First-principles data

At the PBEsol level, a (100)-oriented surface of Mn₄CuO₈ (C2/m) (3.8 Å film) shows an average nearest-neighbor distance of 1.788 Å, a film thickness t from the outermost nuclear positions of 2.476 Å and a shortest interatomic contact of 1.767 Å.

According to r2SCAN, Nb2Mo7W5 (Pm) has a V/N of 16.1 Å^3/atom.

According to MACE-MPA-0 (machine-learned potential), a (100)-oriented surface of Cu₂InAlS₂Se₂ (C2) (13.8 Å film) has a surface energy per unit area of 0.76 J/m².

At the HSE06 level, a (100)-oriented surface of SrHN (I4mm) (9.4 Å film) shows a calculated smallest direct gap of 1.128 eV.

At the N12-SX level, a (110)-oriented surface of cadmium sulphide (P4₂/mnm) (17.5 Å film) shows a valence band maximum below the vacuum level of 4.84 eV. Experimentally, CdS (phase not stated) has an ionisation energy of 6.7 eV (single crystal, (110) face, 1x1 surface).

According to rVV10, Nb₂PdS₆ (C2/m) has a formation enthalpy of -0.94 eV per atom.

According to rev-vdW-DF2, a (100)-oriented surface of ZrCuSi₂ (P4/nmm) (3.7 Å film) has a N(E) within ~0.2 eV of EF of 0.701 states/eV per atom.

According to SevenNet-0 (machine-learned potential), Pd substituting for Sb in Cu3SbS4 (Pmn21) (1 in 4) has a substitution energy E_sub of 0.12 eV.

At the PBEsol level, a neutral vacancy on the Cr sublattice (VCr) in TaMo₂CrN₂ (P4mm) (24-atom cell, from the pure elements) shows an E_f of 0.95 eV.

At the r2SCAN level, NaRhSe₂ (R3̄m) shows a V/N of 20.3 Å^3/atom.

At the r2SCAN level, ZrPd₂Cu (I4/mmm) shows a V/N of 15.5 Å^3/atom.

According to OFR2, Ga3AlBAs5 (Imm2) (remark: doubtful: it includes the strain energy of another functional's geometry) has a formation enthalpy of -0.25 eV per atom.

At the r2SCAN level, Zr4Ta4Rh (I4/mmm) shows a V/N of 19.2 Å^3/atom.

According to PBEsol, HgSnSe (P3m1) (remark: without LO-TO splitting) has a top zone-centre optical mode of 131 cm-1.

According to HSE12, a sheet of Sr2SeBr2 (R-3m) (1 layer) has a calculated energy band gap of 4.78 eV.

According to HSE06, an ultrathin sheet of MnPd₂O₆ (P3̄1m) (1 layer) has a hole effective mass (harmonic mean over directions) of 2.619 mₑ and a max. atomic spin moment ms of 2.828 μB.

At the SOGGA level, Tl₈Al (C2/m) shows a N(E) within ~0.4 eV of EF of 0.441 states/eV per atom.

At the PBEsol level, a (101̄0)-oriented surface of MgSc₂Hf (R3̄m) (5.5 Å film) shows a surface energy per unit area of 1.37 J/m².

At the LDA level, InAl₅As₆ (Pm) shows a V/N of 23.1 Å^3/atom.

At the HISS level, a (010)-oriented surface of dicopper tin trisulfide (Fdd2) (5.7 Å film) shows a calculated smallest direct gap of 1.654 eV.

At the rev-vdW-DF2 level, PtCuPS₂ (Cmc2₁) shows a calculated E_gap (HOMO-LUMO) of 0.000 eV.

According to PET-OMAD-S (machine-learned potential), Zr2TiAu (P4/mmm) has a B0 of 111 GPa.

According to r2SCAN, substitutional Cd on the Mg site (CdMg) in half-Heusler MgNiSb (F4̄3m) (1 in 8) has a N(E) within ~0.4 eV of EF of 0.459 states/eV per atom.

According to WC, a (110)-oriented slab of Mn₂Fe₃Co₂ (about 11 Å thick (on the ordered crystal's own axes), with Ni for the outermost Co) has a magnetic moment of 1.82 Bohr magnetons per atom.

At the MGGAC level, the (110) surface of Pb3SnS2Se2 (P4/mmm) (14.9 Å film) shows a valence band maximum below the vacuum level of 4.17 eV.

According to HSE06, substitutional F on the O site (F_O) (site 3 of 4) in V₂TiMoO₈ (Cmm2) (1 in 16) (remark: doubtful: it includes the strain energy of another functional's geometry) has a substitution energy E_sub of -1.26 eV.

At the r2SCAN level, a neutral Al vacancy in Sc5AlN6 (Pmmm) (48-atom cell, from the pure elements) shows an E_f of 7.70 eV.

According to MS0, substitutional Sc on the Al site (ScAl) (4-fold site) in Mg₂InAl₃O₈ (C2/m) (1 in 6) (remark: doubtful: it includes the strain energy of another functional's geometry) has a substitution energy E_sub of -0.78 eV.

At the r2SCAN level, substitutional Ru on the Rh site (RuRh) in Rh₂AgSn₄ (R3̄m) (1 in 8) shows an a-axis length of 4.270 Å, a cell length c of 28.19 Å, a mean distance between the dopant and its 8 nearest neighbours of 2.719 Å and a lattice volume change on a per-atom basis of 0.012 %.

At the HSE06 level, a (100)-oriented surface of Li₂EuGeS₄ (I4̄2m) (9.7 Å film) shows a max. atomic spin moment ms of 6.935 μB.

At the LDA level, the neutral Li interstitial (Liᵢ) in In₃AlN₄ (Pmm2) (32-atom cell, from the pure elements) (remark: doubtful: it includes the strain energy of another functional's geometry) shows an E_f of -0.47 eV.

At the PBEsol level, the (001) surface of AgS2 (Pa-3) (9.2 Å film) shows an electron work function of 5.11 eV.